| crystal | symmetry | case | method | remark | density of electronic states g(E) within roughly 0.4 eV on either side of the Fermi level [states/eV per atom] |
|---|---|---|---|---|---|
| WRe3O12 | Pmm2, no. 25 | uniaxially strained by +1.6% along [100] | DFT (r2SCAN) | doubtful | 0.312 |